Computed values

optB88-vdW gives PdSi [Pm-3m] a formation energy from the elements of -0.16 eV/atom. In the lab, PdSi (Pnma) shows a formation enthalpy of -57.8 kJ/mol.
vdW-DF3-opt2 gives NaLa2Se3 [P-3m1] a formation energy from the elements of -1.84 eV/atom.
HSE06+D3(BJ) gives YTaS4 [P2/m] a formation energy from the elements of -1.62 eV/atom.
DFT (r2SCAN) gives HfTaTi2O8 [C2/m] a formation energy from the elements of -3.39 eV/atom.
MACE-MPA-0 (machine-learned potential) gives Ni5CoCu4Bi2 [Cm] a formation energy from the elements of 0.15 eV/atom.
SCAN+rVV10 gives Sn8S3Se4Te [P4/mmm] a formation energy from the elements of -0.35 eV/atom.
DFT (r2SCAN) predicts that Pb3SnCd2Te6 [P-3m1] (P-3m1 order with 0% unlike pairs) has a formation energy from the elements of -0.43 eV/atom.
DFT-PBEsol predicts that InAl4NP4 [R3m] has a formation energy from the elements of -0.44 eV/atom.
DFT-PBEsol predicts that Sc6Fe3Zn3BC2 [C2/m] has a formation energy from the elements of -0.39 eV/atom.
hybrid DFT (HSE06) gives KBiSTe [Cm] a formation energy from the elements of -0.66 eV/atom.
PET-OMat-S (machine-learned potential) predicts that Y4P3Bi [Cmmm] has a formation energy from the elements of -1.40 eV/atom.
PET-OMAD-S+D3(BJ) (machine-learned potential) gives CdZn3Te4 [I-42m] a formation energy from the elements of -0.30 eV/atom.